DFT results

## initially bare amorphous HfO2, then with 2.5 HF per nm² added, recoil ejection of OH from the surface, kick along the outward normal to the group OH as a whole, which has 3 O-Hf bonds to the surface and whose O lies 1.76 Å below the highest atom, 1.19 nm² cell at 0 K, one trajectory after a recoil of 8.592 eV
r²SCAN molecular dynamics results
remark: a learned potential made the glass
Δz(OH, t = 5.58 fs): 0.54 Å
Δz(OH, t = 11.76 fs): 1.06 Å
Δz(OH, t = 19.24 fs): 1.58 Å
Δz(OH, t = 27.98 fs): 2.08 Å
Δz(OH, t = 36.98 fs): 2.50 Å
Δz(OH, t = 48.85 fs): 3.00 Å

## H_i near the h-BN/1L-WSe2 interface, 0.5 Å into the monolayer WSe2 from interface 2, bonded to 1 N at charge +1, bonded to 1 B at charge -1
HSE06+D3(BJ) results
remark: one site in one model; a metastable level; includes a wider rearrangement of the stack; not converged with the cell's size; this method missed its lab check; includes rebonding
frozen-geometry 0 → +1 transition level above the valence-band top of monolayer WSe2: 0.27 eV
E_relax after vertical transition (0 → +1): 1.32 eV
mass-weighted distortion ΔQ (+1/0): 4.3 amu^½ Å

## O-site vacancy in 1:1 Ga:Zn amorphous oxide (cation atomic ratio), mean over sites
HSE06 (relaxed in HSE06) + transition-state theory with r²SCAN prefactors results
remark: a learned potential made the glass; not checked against measurements
log10 of the vacancy jump rate in Hz at 100 °C, lowest-barrier jump, charge state +2: 2.2

## the aqueous oxidation of the Si-H bond of Si(SiH3)3-H (a cluster model of silicon) by HO2⁻, 1 further explicit water, etchant at 1 mol/L, multistep oxidation
LC-ωPBE-D3(BJ)/SMD//B3LYP-D4 results
remark: this method missed its lab check; with so few waters the separated reactants lie too high, so the etchant seems too reactive
ΔG(separated reactants → reactant complex) at 25 °C: 35.0 kJ mol⁻¹
Gibbs free energy of the intermediate (adduct) relative to the separated reactants at 25 °C: 22.9 kJ mol⁻¹
Gibbs free energy change from the free reactants to the second transition state (H–O bond forms as the Si–H and O–O bonds break) at 25 °C: 112.8 kJ mol⁻¹
ΔG of the product complex vs. separated reactants (25 °C): -405.4 kJ mol⁻¹